## Ba3TiO5 (P-43m)
G0W0+BSE results
BSE refractive index at 589 nm: 1.966

## Ba6ZrO8 (Fm-3m)
G0W0+BSE results
BSE refractive index at 589 nm: 1.954